Crystal; System; Functional; Remark; Result
gallium zinc oxide (amorphous, 1 Ga per 2 Zn); "Zn atom (neighbours O at 1.89, 1.94, 1.95 and 1.96 Å; nearest metal Ga at 3.06 Å; 3.94 Å from the defect) at an O vacancy holding one H (charge 0; as H on metal; the missing O was bonded to 3 Ga; nearest metals Ga at 1.7 Å, Ga at 1.9 Å, Ga at 2.1 Å, Zn at 2.6 Å and Zn at 3.4 Å)"; r2SCAN; "a learned potential made the glass; it may ionize in a larger cell; this form is never the stable one in HSE06"; "s-channel spin population in the atom's projector augmented-wave sphere 0.003 electrons; p component of the local spin magnetization in the PAW sphere 0.002 electrons; d-orbital spin population in the atom's PAW sphere 0.003 electrons"
a-InGaZnO (In:Ga:Zn = 1:4:1); "O atom (neighbours Ga at 1.92 Å (which has 5 O), Ga at 1.95 Å (3 O), In at 2.19 Å (5 O); 2.67 Å from the defect) at an O vacancy (charge +1; the missing O was bonded to 3 Ga; nearest metals Ga at 1.8 Å, Ga at 2.4 Å, Ga at 2.8 Å, Ga at 2.9 Å and Ga at 3.1 Å)"; LAK on r2SCAN geometries; "a learned potential made the glass; this form is never the stable one in HSE06"; "s-channel spin population in the atom's projector augmented-wave sphere 0.006 electrons; p component of the local spin magnetization in the PAW sphere 0.056 electrons"
amorphous InGaZnO4 of low density (5.24 g/cm³); "In atom (neighbours O at 2.11, 2.13, 2.14, 2.17, 2.24 and 2.26 Å; nearest metal In at 2.98 Å; 3.39 Å from the defect) at interstitial H (charge 0; as H on metal; nearest metals Zn at 1.7 Å, Zn at 2.3 Å, Zn at 2.9 Å, Ga at 3.1 Å and In at 3.4 Å)"; HSE06 on r2SCAN geometries; "a learned potential made the glass; this form is never the stable one in HSE06"; "s-channel spin population in the atom's projector augmented-wave sphere -0.001 electrons; p component of the local spin magnetization in the PAW sphere -0.001 electrons; d-orbital spin population in the atom's PAW sphere 0.000 electrons"
amorphous In-Zn oxide (In:Zn = 1:1); "O atom (neighbours Zn at 1.93 Å (which has 3 O), Zn at 1.97 Å (4 O), Zn at 1.97 Å (4 O), In at 2.30 Å (6 O); 3.16 Å from the defect) at an O vacancy (charge +1; the missing O was bonded to 2 In and 3 Zn; nearest metals Zn at 1.9 Å, In at 2.2 Å, Zn at 2.4 Å, Zn at 2.6 Å and In at 2.6 Å)"; HSE06 on r2SCAN geometries; "a learned potential made the glass; it may ionize in a larger cell; this form is never the stable one in HSE06"; "s-channel spin population in the atom's projector augmented-wave sphere 0.004 electrons; p component of the local spin magnetization in the PAW sphere 0.043 electrons"
amorphous In-Ga-Zn oxide (In:Ga:Zn = 1:1:2); "O atom (neighbours Ga at 1.94 Å (which has 4 O), Zn at 1.94 Å (4 O), Zn at 2.03 Å (4 O); 2.32 Å from the defect) at interstitial H (charge 0; as H on metal; nearest metals Zn at 1.8 Å, Zn at 1.8 Å, Ga at 2.5 Å, Zn at 2.9 Å and Zn at 3.0 Å)"; LAK on r2SCAN geometries; "a learned potential made the glass; the structure isn't a minimum in HSE06; this form is never the stable one in HSE06"; "s-channel spin population in the atom's projector augmented-wave sphere 0.005 electrons; p component of the local spin magnetization in the PAW sphere 0.142 electrons"
amorphous In-Ga-Zn oxide (In:Ga:Zn = 3:1:2); "Zn atom (neighbours O at 1.92, 1.95, 2.07 and 2.12 Å; H at 1.79 Å; nearest metal In at 3.12 Å; 1.79 Å from the defect) at interstitial H (charge 0; as H on metal; nearest metals Zn at 1.7 Å, Zn at 1.8 Å, Zn at 3.0 Å, In at 3.6 Å and In at 3.7 Å)"; LAK on r2SCAN geometries; "a learned potential made the glass; the structure isn't a minimum in HSE06; this form is never the stable one in HSE06"; "s-channel spin population in the atom's projector augmented-wave sphere -0.015 electrons; p component of the local spin magnetization in the PAW sphere -0.010 electrons; d-orbital spin population in the atom's PAW sphere 0.112 electrons"
amorphous Ga-Zn oxide (Ga:Zn = 2:1); "H atom (neighbours Zn at 1.79 Å (which has 4 O), Zn at 1.93 Å (4 O); nearest O at 2.31 and 2.39 Å) with the most spin in its sphere at interstitial H (charge 0; as H on metal; nearest metals Zn at 1.8 Å, Zn at 1.9 Å, Zn at 2.8 Å, Zn at 3.1 Å and Ga at 3.3 Å)"; HSE06 on r2SCAN geometries; "a learned potential made the glass; this form is never the stable one in HSE06"; s-channel spin population in the atom's projector augmented-wave sphere 0.266 electrons
indium gallium oxide (amorphous, 1 In per 1 Ga); "Ga atom (neighbours O at 1.79, 1.85 and 1.86 Å; nearest metal In at 2.93 Å; 1.66 Å from the defect) with the most spin in its sphere at an O vacancy (charge +1; the missing O was bonded to 2 In and 1 Ga; nearest metals Ga at 1.7 Å, In at 1.9 Å, In at 2.7 Å, Ga at 3.1 Å and Ga at 3.3 Å)"; HSE06 on r2SCAN geometries; "a learned potential made the glass; this form is never the stable one in HSE06"; "s-channel spin population in the atom's projector augmented-wave sphere 0.063 electrons; p component of the local spin magnetization in the PAW sphere 0.092 electrons; d-orbital spin population in the atom's PAW sphere 0.013 electrons"
amorphous In-Ga oxide (In:Ga = 1:5); "O atom (neighbours Ga at 1.84 Å (which has 3 O), Ga at 1.88 Å (4 O), In at 2.20 Å (5 O); 2.05 Å from the defect) at an O vacancy (charge +1; the missing O was bonded to 1 In and 2 Ga; nearest metals Ga at 1.5 Å, Ga at 2.0 Å, In at 2.5 Å, Ga at 3.3 Å and Ga at 3.6 Å)"; LAK on r2SCAN geometries; "a learned potential made the glass; this form is never the stable one in HSE06"; "s-channel spin population in the atom's projector augmented-wave sphere 0.007 electrons; p component of the local spin magnetization in the PAW sphere 0.078 electrons"
a-InGaZnO (In:Ga:Zn = 4:1:1); "Zn atom (neighbours O at 1.86, 1.93, 1.97 and 2.24 Å; nearest metal Zn at 2.99 Å; 4.04 Å from the defect) at interstitial H (charge 0; as H on metal; nearest metals Zn at 1.8 Å, Zn at 2.3 Å, Zn at 2.3 Å, Ga at 2.3 Å and Ga at 2.5 Å)"; HSE06 on r2SCAN geometries; "a learned potential made the glass; the structure isn't a minimum in HSE06; this form is never the stable one in HSE06"; "s-channel spin population in the atom's projector augmented-wave sphere 0.000 electrons; p component of the local spin magnetization in the PAW sphere 0.004 electrons; d-orbital spin population in the atom's PAW sphere 0.006 electrons"
a-InGaZnO (In:Ga:Zn = 1:3:6); "Ga atom (neighbours O at 1.80, 1.83, 1.84 and 1.90 Å; nearest metal Zn at 2.77 Å; 3.07 Å from the defect) at an O vacancy (charge +1; the missing O was bonded to 1 Ga and 3 Zn; nearest metals Zn at 2.1 Å, Zn at 2.2 Å, Zn at 2.5 Å, Ga at 2.5 Å and Ga at 3.1 Å)"; r2SCAN; "a learned potential made the glass; this form is never the stable one in HSE06"; "s-channel spin population in the atom's projector augmented-wave sphere 0.002 electrons; p component of the local spin magnetization in the PAW sphere 0.005 electrons; d-orbital spin population in the atom's PAW sphere 0.003 electrons"
indium zinc oxide (amorphous, 1 In per 3 Zn); "O atom (neighbours Zn at 1.88 Å (which has 4 O), Zn at 2.04 Å (4 O), In at 2.24 Å (6 O), In at 2.25 Å (5 O); 2.37 Å from the defect) at interstitial H (charge 0; as H on metal; nearest metals Zn at 1.8 Å, Zn at 2.0 Å, In at 2.3 Å, In at 3.0 Å and Zn at 3.1 Å)"; r2SCAN; "a learned potential made the glass; the structure isn't a minimum in HSE06; this form is never the stable one in HSE06"; "s-channel spin population in the atom's projector augmented-wave sphere 0.004 electrons; p component of the local spin magnetization in the PAW sphere 0.070 electrons"
a-InGaZnO (In:Ga:Zn = 5:1:6); "O atom (neighbours Zn at 1.98 Å (which has 4 O), Zn at 1.99 Å (5 O), Zn at 2.04 Å (4 O), In at 2.20 Å (5 O); 2.46 Å from the defect) at interstitial H (charge 0; as H on metal; nearest metals Zn at 1.7 Å, In at 2.5 Å, Zn at 3.1 Å, In at 3.1 Å and In at 3.3 Å)"; LAK on r2SCAN geometries; "a learned potential made the glass; the structure isn't a minimum in HSE06; this form is never the stable one in HSE06"; "s-channel spin population in the atom's projector augmented-wave sphere 0.005 electrons; p component of the local spin magnetization in the PAW sphere 0.114 electrons"
gallium zinc oxide (amorphous, 5 Ga per 1 Zn); "Ga atom (neighbours O at 1.81, 1.84 and 1.85 Å; H at 1.59 Å; nearest metal Ga at 3.06 Å; 1.59 Å from the defect) at an O vacancy holding one H (charge 0; as H on metal; the missing O was bonded to 3 Ga and 1 Zn; nearest metals Ga at 1.6 Å, Ga at 1.9 Å, Ga at 2.3 Å, Zn at 2.7 Å and Ga at 3.4 Å)"; LAK on r2SCAN geometries; "a learned potential made the glass; this form is never the stable one in HSE06"; "s-channel spin population in the atom's projector augmented-wave sphere 0.026 electrons; p component of the local spin magnetization in the PAW sphere 0.033 electrons; d-orbital spin population in the atom's PAW sphere 0.004 electrons"
amorphous In-Ga-Zn oxide (In:Ga:Zn = 1:1:4); "O atom (neighbours Zn at 1.90 Å (which has 4 O), Zn at 2.05 Å (5 O), In at 2.11 Å (5 O); 2.38 Å from the defect) at interstitial H (charge 0; as H on metal; nearest metals Zn at 1.8 Å, Zn at 1.8 Å, Ga at 3.1 Å, In at 3.1 Å and Zn at 3.2 Å)"; LAK on r2SCAN geometries; "a learned potential made the glass; the structure isn't a minimum in HSE06; this form is never the stable one in HSE06"; "s-channel spin population in the atom's projector augmented-wave sphere 0.005 electrons; p component of the local spin magnetization in the PAW sphere 0.166 electrons"
non-crystalline Ga₂O₃; "Ga atom (neighbours O at 1.85, 1.86, 1.88 and 1.90 Å; nearest metal Ga at 2.85 Å; 1.86 Å from the defect) at an O vacancy (charge +1; the missing O was bonded to 3 Ga; nearest metals Ga at 1.7 Å, Ga at 1.9 Å, Ga at 2.0 Å, Ga at 3.1 Å and Ga at 3.4 Å)"; LAK on r2SCAN geometries; "a learned potential made the glass; this form is never the stable one in HSE06"; "s-channel spin population in the atom's projector augmented-wave sphere 0.011 electrons; p component of the local spin magnetization in the PAW sphere 0.008 electrons; d-orbital spin population in the atom's PAW sphere 0.007 electrons"
gallium zinc oxide (amorphous, 1 Ga per 5 Zn); "Zn atom (neighbours O at 1.91, 1.95 and 2.06 Å; nearest metal Zn at 2.55 Å; 2.67 Å from the defect) with the most spin in its sphere at an O vacancy holding one H (charge 0; as H on metal; the missing O was bonded to 1 Ga and 2 Zn; nearest metals Ga at 1.6 Å, Zn at 2.1 Å, Zn at 2.9 Å, Zn at 3.1 Å and Zn at 3.5 Å)"; HSE06 on r2SCAN geometries; "a learned potential made the glass; this form is never the stable one in HSE06"; "s-channel spin population in the atom's projector augmented-wave sphere 0.081 electrons; p component of the local spin magnetization in the PAW sphere 0.074 electrons; d-orbital spin population in the atom's PAW sphere 0.001 electrons"
a-InGaZnO (In:Ga:Zn = 1:2:1); "Ga atom (neighbours O at 1.83, 1.86 and 1.86 Å; nearest metal In at 2.98 Å; 1.68 Å from the defect) at an O vacancy (charge +1; the missing O was bonded to 1 In and 2 Ga; nearest metals Ga at 1.7 Å, In at 1.8 Å, Ga at 2.8 Å, Zn at 3.3 Å and Ga at 3.4 Å)"; HSE06 on r2SCAN geometries; "a learned potential made the glass; this form is never the stable one in HSE06"; "s-channel spin population in the atom's projector augmented-wave sphere 0.061 electrons; p component of the local spin magnetization in the PAW sphere 0.083 electrons; d-orbital spin population in the atom's PAW sphere 0.012 electrons"
indium zinc oxide (amorphous, 1 In per 5 Zn); "Zn atom (neighbours O at 1.91, 1.92 and 1.95 Å; nearest metal Zn at 2.69 Å; 2.02 Å from the defect) at an O vacancy (charge +1; the missing O was bonded to 1 In and 4 Zn; nearest metals Zn at 2.0 Å, Zn at 2.0 Å, Zn at 2.0 Å, In at 2.5 Å and Zn at 2.7 Å)"; LAK on r2SCAN geometries; "a learned potential made the glass; it may ionize in a larger cell; this form is never the stable one in HSE06"; "s-channel spin population in the atom's projector augmented-wave sphere 0.026 electrons; p component of the local spin magnetization in the PAW sphere 0.038 electrons; d-orbital spin population in the atom's PAW sphere 0.006 electrons"
gallium zinc oxide (amorphous, 1 Ga per 1 Zn); "Ga atom (neighbours O at 1.83, 1.86, 1.86 and 1.87 Å; nearest metal Zn at 2.90 Å; 2.58 Å from the defect) at interstitial H (charge 0; as H on metal; nearest metals Zn at 1.7 Å, Zn at 2.4 Å, Ga at 2.6 Å, Zn at 2.9 Å and Ga at 3.0 Å)"; LAK on r2SCAN geometries; "a learned potential made the glass; this form is never the stable one in HSE06"; "s-channel spin population in the atom's projector augmented-wave sphere -0.001 electrons; p component of the local spin magnetization in the PAW sphere -0.002 electrons; d-orbital spin population in the atom's PAW sphere 0.000 electrons"